Calculated properties

gaseous PdMe2(PMe3), name: dimethyl(trimethylphosphine)palladium by ωB97X-D3(BJ) -> shortest Pd-C distance (center to ligand) 2.011 Å, longest Pd-C distance (center to ligand) 2.030 Å, Pd-P distance 2.327 Å, C-Pd-C angle 87 degrees, smallest C-Pd-P angle 93 degrees, largest C-Pd-P angle 180 degrees